DFT (r2SCAN) run on Ni₂PdSn in Fm3̄m finished: shortest Ni–Pd distance = 2.61 Å, shortest Ni–Sn distance = 2.61 Å
DFT (r2SCAN) run on Ba₂CuZnO₂Se₂ in P3m1 finished: shortest Cu–O distance = 1.89 Å, shortest Zn–O distance = 1.89 Å, shortest Cu–Se distance = 2.50 Å, shortest Ba–O distance = 2.53 Å, shortest Zn–Se distance = 2.55 Å
r2SCAN+rVV10 run on C₁₃H₁₃BrF₃NO₅ in P1̄ finished: shortest C–Br distance = 1.90 Å
DFT (r2SCAN) run on Ba3Zn2(BO3)3F in Pnma finished: shortest B–O distance = 1.37 Å, shortest Zn–O distance = 1.90 Å, shortest Ba–F distance = 2.58 Å, shortest Ba–O distance = 2.73 Å
DFT (r2SCAN) run on Li₂SrYF₈ in I4̄ finished: shortest Li–F distance = 1.87 Å, shortest Y–F distance = 2.25 Å, shortest Sr–F distance = 2.47 Å
DFT (r2SCAN) run on Y₄Ir₂Au in R3̄m finished: shortest Y–Ir distance = 2.89 Å, shortest Y–Au distance = 3.02 Å
r2SCAN+U run on Ba₂CrHfO₆ in I4/mmm finished: shortest Cr–O distance = 1.92 Å, shortest Hf–O distance = 2.08 Å, shortest Ba–O distance = 2.84 Å
DFT (r2SCAN) run on AcZnTaO₅ in C2/c finished: shortest Zn–O distance = 1.94 Å, shortest Ta–O distance = 1.96 Å, shortest Ac–O distance = 2.56 Å
DFT (r2SCAN) run on V₅Cr₄Ru in P4/mmm finished: shortest V–Cr distance = 2.52 Å, shortest V–Ru distance = 2.59 Å
r2SCAN+rVV10 run on KFePuSe₃ in P2₁/m finished: shortest Fe–Se distance = 2.42 Å, shortest Pu–Se distance = 2.88 Å, shortest K–Se distance = 3.28 Å
r2SCAN+rVV10 run on CsHS6 in P-1 finished: shortest H–S distance = 1.44 Å, S–S nearest-neighbor distance = 2.04 Å, shortest Cs–S distance = 3.53 Å
DFT (r2SCAN) run on Mn₂Hf₃S₈ in C2/m finished: shortest Mn–S distance = 2.42 Å, shortest Hf–S distance = 2.48 Å
DFT (r2SCAN) run on Zr3Pd4Zn4 in Immm finished: shortest Pd–Zn distance = 2.54 Å, Zr–Zr nearest-neighbor distance = 2.89 Å
DFT (r2SCAN) run on Ca₅Al₃ in I4/mcm finished: Al–Al nearest-neighbor distance = 2.55 Å, shortest Ca–Al distance = 3.23 Å
r2SCAN+rVV10 run on Rb₂BaCdP₂ in Pmc2₁ finished: shortest Cd–P distance = 2.63 Å, shortest Rb–P distance = 3.29 Å, shortest Ba–P distance = 3.30 Å
DFT (r2SCAN) run on CaCu8P4 in I4/m finished: shortest Cu–P distance = 2.24 Å, shortest Ca–P distance = 3.27 Å
DFT (r2SCAN) run on La₂CoIn₈ in P4/mmm finished: shortest Co–In distance = 2.75 Å, In–In nearest-neighbor distance = 2.86 Å, shortest La–In distance = 3.32 Å
DFT (r2SCAN) run on Y₂InGe₂ in P4/mbm finished: Ge–Ge nearest-neighbor distance = 2.51 Å, shortest In–Ge distance = 2.93 Å, shortest Y–Ge distance = 2.96 Å
DFT (r2SCAN) run on CuSnAsS₄ in Imma finished: shortest Cu–S distance = 2.28 Å, shortest Sn–S distance = 2.56 Å, shortest As–S distance = 2.58 Å
DFT (r2SCAN) run on SrCa₂Ir in Pnma finished: shortest Ca–Ir distance = 2.92 Å, shortest Sr–Ir distance = 3.00 Å
r2SCAN+U run on RbUGeO₅ in C2/c finished: shortest Ge–O distance = 1.77 Å, shortest U–O distance = 2.09 Å, shortest Rb–O distance = 2.70 Å
DFT (r2SCAN) run on Zr₆Rh₇Al₁₆ in Fm3̄m finished: shortest Rh–Al distance = 2.51 Å, shortest Zr–Al distance = 2.87 Å
DFT (r2SCAN) run on RbNiMnS₃ in P2₁/m finished: shortest Ni–S distance = 2.22 Å, shortest Mn–S distance = 2.37 Å, shortest Rb–S distance = 3.25 Å
DFT (r2SCAN) run on FeNi₅Al₂ in Pbam finished: shortest Fe–Ni distance = 2.42 Å, shortest Ni–Al distance = 2.45 Å
r2SCAN+rVV10 run on CdGaBrCl₄ in C2/m finished: shortest Ga–Cl distance = 2.12 Å, shortest Cd–Cl distance = 2.52 Å, shortest Cd–Br distance = 2.60 Å
DFT (r2SCAN) run on Sc₂Ni₄P₃ in P6̄2m finished: shortest Ni–P distance = 2.13 Å, shortest Sc–P distance = 2.55 Å
r2SCAN+rVV10 run on K₂Dy₂NpSe₆ in C2/m finished: shortest Np–Se distance = 2.83 Å, shortest Dy–Se distance = 2.86 Å, shortest K–Se distance = 3.29 Å
DFT (r2SCAN) run on MgRhAuIn in P4mm finished: shortest Mg–Rh distance = 2.75 Å, shortest Rh–In distance = 2.75 Å, shortest Mg–Au distance = 2.80 Å
r2SCAN+U+rVV10 run on K₅TiCl₈ in Cmmm finished: shortest Ti–Cl distance = 2.44 Å, shortest K–Cl distance = 3.03 Å
DFT (r2SCAN) run on NdYCu2O4 in P-3m1 finished: shortest Cu–O distance = 1.80 Å, shortest Y–O distance = 2.32 Å, shortest Nd–O distance = 2.37 Å
DFT (r2SCAN) run on FePt12Zn3 in P4/mmm finished: shortest Fe–Pt distance = 2.73 Å, Pt–Pt nearest-neighbor distance = 2.73 Å, shortest Pt–Zn distance = 2.74 Å
r2SCAN+rVV10 run on SrEu2I6 in P-31m finished: shortest Eu–I distance = 3.22 Å, shortest Sr–I distance = 3.28 Å